crystal	symmetry	case	method	remark	transverse orbital magnetoresistance Δρ/ρ (averaged over three axes, with field times mean free path at 100 T nm) [%]	transverse orbital magnetoresistance Δρ/ρ (averaged over three axes, with field times mean free path at 1000 T nm) [%]	longitudinal orbital magnetoresistance Δρ/ρ (averaged over three axes, with field times mean free path at 100 T nm) [%]	longitudinal orbital magnetoresistance Δρ/ρ (averaged over three axes, with field times mean free path at 1000 T nm) [%]
hafnium nickel germanide (Hf₃Ni₄Ge₄)	Immm	r²SCAN geometry, a < b < c setting	LAK + Boltzmann transport with a constant mean free path	not checked against measurements	2.1	66	0.59	11
lanthanum platinum germanide (LaPt₂Ge₂)	P4/nmm	at the r2SCAN equilibrium geometry	r2SCAN + SOC + Boltzmann transport with a constant mean free path	not checked against measurements	1.9	54	0.57	12
L12 PtCu₃	-	at the r2SCAN equilibrium geometry	r2SCAN + SOC + Boltzmann transport with a constant mean free path	not checked against measurements	0.71	18	0.10	2.8
tantalum rhodium phosphide (TaRhP)	Pnma	geometry optimized at the r²SCAN level, axis convention b < a < c	r2SCAN + SOC + Boltzmann transport with a constant mean free path	not checked against measurements	3.2	71	1.5	29
kingstonite (Rh3S4)	C2/m	r2SCAN structure, axes c < a < b	PBEsol + Boltzmann transport with a constant mean free path	not checked against measurements	0.92	31	0.51	21
hafnium palladium phosphide (Hf₅Pd₉P₇)	Amm2	r2SCAN-optimized geometry with lattice parameters a < c < b	LAK + Boltzmann transport with a constant mean free path	not checked against measurements	3.4	73	1.4	26
hafnium vanadium phosphide (HfVP)	Pnma	geometry optimized at the r²SCAN level, axis convention b < a < c	PBEsol + Boltzmann transport with a constant mean free path	not checked against measurements	3.4	88	1.4	26
shandite-type Rh₃Pb₂Se₂	-	at the r2SCAN equilibrium geometry	LAK + Boltzmann transport with a constant mean free path	not checked against measurements	0.78	25	0.43	17
In4PbBi3	I4/mcm	r2SCAN structure	HSE06 + Boltzmann transport with a constant mean free path	not checked against measurements; without dispersion, so weakly bound layers or chains may lie too far apart	8.7	140	4.3	49
zirconium tin phosphide (Zr₅Sn₃P)	P6₃/mcm	at the r2SCAN equilibrium geometry	r2SCAN + Boltzmann transport with a constant mean free path	not checked against measurements	4.8	96	2.3	30
RhZn intermetallic	Pm-3m	at the r2SCAN equilibrium geometry	PBEsol + Boltzmann transport with a constant mean free path	not checked against measurements	0.22	9.2	0.076	1.9
LuAgSn	P63mc	r2SCAN structure	LAK + Boltzmann transport with a constant mean free path	not checked against measurements	0.95	65	0.13	5.0
BaPb intermetallic	Cmcm	after r2SCAN structural relaxation, unit cell with c < a < b	HSE06 + Boltzmann transport with a constant mean free path	not checked against measurements	1.5	91	0.43	8.9
hafnium copper silicide (HfCuSi₂)	P4/nmm	at the r2SCAN equilibrium geometry	r2SCAN + Boltzmann transport with a constant mean free path	not checked against measurements	2.1	52	1.2	19
lutetium nickel carbide (LuNiC₂)	Amm2	r²SCAN geometry, a < b < c setting	r2SCAN + SOC + Boltzmann transport with a constant mean free path	not checked against measurements; the lattice has imaginary phonons at 295 K in one or more functionals	0.44	20	0.19	11
zirconium molybdenum germanide (ZrMoGe)	Pnma	geometry optimized at the r²SCAN level, axis convention b < a < c	HSE06 + Boltzmann transport with a constant mean free path	not checked against measurements	3.2	84	1.3	27